Calculated properties

When AgCrSrTe$_{3}$ (010) (P2$_{1}$/m) (8.4 Å film) is calculated with TASK, the conduction band minimum below the vacuum level is 4.47 eV. When Cr2Co2Ni3Pt (Fmmm) is calculated with r²SCAN (remark: doubtful), the incompressibility is 126 GPa. When a neutral cadmium vacancy (VCd) (next to 6 Te) in Cd$_{2}$Pb$_{6}$SeTe$_{7}$ (Pm) (32-atom cell, from the pure elements) is calculated with HSE (remark: doubtful: it includes the strain energy of another functional's geometry), the formation energy E$_{f}$ is 2.10 eV. When Ga$_{4}$Mn$_{5}$V (110) (P4/mmm) (8.0 Å film) is calculated with r²SCAN (remark: doubtful), the density of electronic states g(E) within roughly 0.2 eV on either side of the Fermi level is 0.566 states/eV per atom, the spin polarization near the Fermi level is -23.61 % and the maximum local spin moment is 3.524 μB. When the (11-20) surface of AgCu3 (R-3m) (4.0 Å film) is calculated with GGA-PBEsol, the WF is 4.42 eV. When Nb$_{2}$RuTe$_{4}$ (110) (C2/m) (3.5 Å film) is calculated with GGA-PBEsol, the γ$_{surf}$ is 0.95 J/m^2. When Al$_{2}$BaIn$_{6}$ (P4/mmm) is calculated with HSE, the calculated electronic band gap is 0.00 eV. We ran HSE on La$_{2}$Ni$_{4}$P$_{3}$ (100) (I-4m2) (3.9 Å film) and found that its WF is 3.80 eV. We ran r²SCAN on a neutral copper interstitial defect (Cu$_{\mathrm{i}}$) in Br$_{3}$Ru (P6$_{3}$/mcm) (24-atom cell) and found that its density of electronic states g(E) within roughly 0.4 eV on either side of the Fermi level is 0.623 states/eV per atom. We ran r²SCAN on Mo$_{5}$W$_{2}$ (I4/mmm) and found that its average volume per atom is 15.7 Å3/atom. We ran GGA-PBEsol on the (101) surface of gamma-ZrH (P42/mmc) (5.4 Å film) and found that its γ$_{surf}$ is 1.69 J/m^2. We ran GGA-PBEsol on a slab model of the (10-10) surface of Ge$_{2}$LaMgPd$_{2}$ (about 8 Å thick (on the ordered crystal's own axes), with Ag for the outermost Pd) (remark: doubtful) and found that its density of electronic states g(E) within roughly 0.2 eV on either side of the Fermi level is 0.647 states/eV per atom. When Ga$_{2}$Ge$_{2}$La (P-3m1) is calculated with GGA-PBEsol, the average volume per atom is 22.2 Å3/atom. When GeS$_{4}$Si$_{3}$ (Cm) is calculated with r²SCAN+D3(BJ)-ATM (remark: doubtful: it includes the strain energy of another functional's geometry), the heat of formation is -0.49 eV per atom. When Ir$_{3}$Mg$_{2}$Zn$_{3}$ (010) (Amm2) (5.9 Å film) is calculated with r²SCAN+SOC, the density of electronic states g(E) within roughly 0.2 eV on either side of the Fermi level is 0.671 states/eV per atom. We ran GGA-PBEsol on AgAuSn$_{2}$ (P2$_{1}$/m) and found that its shortest interatomic distance is 2.847 Å. When Co$_{3}$Fe$_{2}$Ni$_{4}$ (C2/m) is calculated with TM, the density of electronic states g(E) within roughly 0.2 eV on either side of the Fermi level is 0.763 states/eV per atom, the spin polarization near the Fermi level is -59.54 % and the maximum local spin moment is 2.770 μB. When a neutral selenium vacancy (VSe) (site 1 of 6) in Hf$_{4}$SSe$_{6}$Te (P3m1) (36-atom cell, from the pure elements) is calculated with rVV10, the formation energy E$_{f}$ is 3.44 eV. We ran r²SCAN on titanium incorporated on the vanadium sublattice (Ti$_{\mathrm{V}}$) (site 1 of 2) in HfMoO$_{6}$V$_{2}$ (R3) (1 in 8) (remark: doubtful: the cells may be in different spin or electronic states, so their differences needn't come from the stated change) and found that its average distance from the dopant site to its 6 nearest neighbors is 2.018 Å. When Cu$_{3}$Fr$_{3}$Sb$_{2}$ (R-3m) is calculated with N12, the hole conductivity effective mass (directional harmonic mean) is 0.674 m0, the Voigt–Reuss–Hill shear modulus is 5.97 GPa, the Hill-averaged Young's modulus is 15.87 GPa, the single-crystal elastic constant C11 is 24.92 GPa, the single-crystal elastic constant C12 is 7.80 GPa and the single-crystal elastic constant C13 is 10.79 GPa. We ran GGA-PBEsol on a two-dimensional structure of I$_{4}$MgV and found that its conduction band minimum below the vacuum level is 3.43 eV. We ran r²SCAN on a neutral ytterbium vacancy (VYb) in BPt$_{2}$Yb (P6$_{2}$22) (36-atom cell) (remark: doubtful: the average over energy may be far from the value at the Fermi level itself, and can even change the other way) and found that its density of electronic states g(E) within roughly 0.4 eV on either side of the Fermi level is 3.401 states/eV per atom. We ran HSE on BrCuINa (11-20) (P3m1) (10.8 Å film) and found that its ⟨d$_{NN}$⟩ is 2.581 Å, its slab thickness between the outermost nuclei is 9.515 Å and its shortest interatomic distance is 2.394 Å. When Lu substituting for Y in Y2CrAgC (P4/mmm) (1 in 12) is calculated with r²SCAN+rVV10, the energy of substitution is 0.02 eV. When CHf$_{5}$N$_{4}$ (C2/m) is calculated with GGA-PBEsol, the θ$_{D}$ from elastic constants is 522.2 K. When InNY$_{3}$ (Pm-3m) is calculated with r²SCAN, the density of electronic states g(E) within roughly 0.4 eV on either side of the Fermi level is 0.395 states/eV per atom. We ran GGA-PBEsol on Br$_{6}$PbTh (P-31c) and found that its heat of formation is -1.54 eV per atom. We ran PET-OMat-S (machine-learned potential) on Cu$_{2}$Pt (11-20) (P-3m1) (4.0 Å film) and found that its γ$_{surf}$ is 1.83 J/m^2. When CoRh (C2/m) is calculated with r²SCAN, the magnetic moment per atom is 1.43 μ_B/atom. We ran GGA-PBEsol on a neutral carbon vacancy (VC) (site 5 of 7) in C$_{7}$Hf$_{4}$Zr$_{3}$ (R3m) (42-atom cell, from the pure elements) and found that its formation energy E$_{f}$ is 1.02 eV. We ran r²SCAN+D3(BJ) on a neutral Sn-on-Se antisite in HfSnSe2Te2 (P-3m1) (24-atom cell) and found that its mean outward NN displacement Δr around the defect is 0.014 Å and its max. displacement of host atoms is 0.089 Å. We ran PET-OMat-S (machine-learned potential) on Co$_{4}$FeMnNi$_{8}$ (Cm) and found that its Voigt–Reuss–Hill shear modulus is 91.75 GPa, its Hill-averaged Young's modulus is 230.9 GPa, its Γ-point frequency of the computational cell's topmost phonon branch is 290.3 cm-1, its enthalpy of mixing ΔH$_{mix}$ from the R3m end members FeCo$_{2}$Ni$_{4}$ and MnCo$_{2}$Ni$_{4}$ is 1.553 meV per atom, its ν$_{H}$ is 0.259 and its longitudinal wave velocity of the polycrystalline aggregate is 5.629 km/s.